Calculated properties

At the r2SCAN meta-GGA level, a neutral missing Al atom in monoclinic Al2OsPa in P21/m shows a change in total cell magnetization due to one vacancy of 0.00 μ_B. According to r2SCAN+rVV10, a neutral missing I atom in orthorhombic Ba5I2In2 in Cmce has a change in total cell magnetization due to one vacancy of 0.00 μ_B. According to r2SCAN meta-GGA, a neutral missing O atom in trigonal CaO6SiTe in P312 has a change in total cell magnetization due to one vacancy of 0.00 μ_B. According to r2SCAN meta-GGA, a neutral missing Al atom in orthorhombic Ag5Al5Y2 in Pmmm has a change in total cell magnetization due to one vacancy of 0.00 μ_B. At the r2SCAN+rVV10 level, a neutral S vacancy in Rb2Ag2ZrS4 in C222 shows a change in total cell magnetization due to one vacancy of 0.00 μ_B. At the r2SCAN+U level, a neutral missing W atom in monoclinic LiMnO8W2 in C2/c shows a change in total cell magnetization due to one vacancy of -2 μ_B. At the r2SCAN+rVV10 level, a neutral missing Ag atom in trigonal AgScSe2 in P-3m1 shows a change in total cell magnetization due to one vacancy of 0.00 μ_B. According to HSE06 hybrid DFT, a neutral missing O atom in trigonal CsO6SbTe in P312 has a change in total cell magnetization due to one vacancy of 0.00 μ_B. According to r2SCAN meta-GGA, a neutral missing N atom in orthorhombic DyN2Ta in Pnma (remark: 4f moments left out) has a change in total cell magnetization due to one vacancy of 0.00 μ_B. According to r2SCAN+rVV10, a neutral Bi vacancy in Bi3OSe3 in P63/m has a change in total cell magnetization due to one vacancy of 0.00 μ_B. According to r2SCAN meta-GGA, a neutral missing O atom in orthorhombic La12Ni6O25 in C222 has a change in total cell magnetization due to one vacancy of 4.15 μ_B. At the r2SCAN+rVV10 level, a neutral missing S atom in arsenopyrite-type AsOsS shows a change in total cell magnetization due to one vacancy of 0.00 μ_B.